Simulation summary

formula, symmetry, system, method, remark, result, measured
In (indium metal), Im-3m, "(0 0 1) facet, slab thickness = 11.2 Å", PET-MAD-S 1.6 (machine-learned potential), -, surface formation energy 0.47 J/m^2, "In (phase not stated): mean surface energy 0.674 J/m² (high temperature, printed temperature unit doubtful)"
PbTa3, Pm-3n, "Zr replacing Ta, substitution level 1/24", PBEsol, -, lattice parameter a 5.321 Å; average distance from the dopant site to its 14 nearest neighbors 3.120 Å; ΔV/V (per-atom volumes) 0.685 %, -
MoS3Se5W3, P3m1, "P replacing Se (site 4 of 5), substitution level 1/15", PBE+D3(BJ), doubtful, net spin magnetization integrated over the cell 0.187 Bohr magnetons; highest spin moment of any atom 0.028 Bohr magnetons, -
C2GePb3, P3m1, "(11-20) facet, slab thickness = 4.0 Å", PBE+D3, -, electron affinity χ 4.04 eV, -
BInNP, P3m1, -, HSE03, -, computed bandgap 0.42 eV, -
lautite (AsCuS), -, "Te replacing S, substitution level 1/8", PBE, -, density of states within about 0.4 eV of the Fermi energy 0.127 states/eV per atom, -
KBiF6, Ia-3, "neutral K vacancy, 32-atom cell", PBE, doubtful, computed max. energy gap near EF 3.091 eV, -
F6NbZr, Fm-3m, "neutral Zr-on-Nb antisite, periodic cell with 32 atoms", r2SCAN, -, average nearest-neighbor outward relaxation at the defect site -0.022 Å; maximum host-atom displacement 0.022 Å, -
Al2B3P5, Cm, -, PBE+D3, doubtful: it includes the strain energy of another functional's geometry, formation enthalpy -0.32 eV/atom, -
GaInO6Sc2, R3, -, HSE06+D3(BJ)-ATM, -, computed bandgap 4.92 eV, -
Nb2Mo3, C2/m, -, rev-vdW-DF2, -, average volume per atom 16.6 Å^3/atom, -
HfCo2Si, P4/mmm, "(110) surface, 7.9 Å film", PBEsol, -, density of states within about 0.2 eV of the Fermi energy 0.646 states/eV per atom, -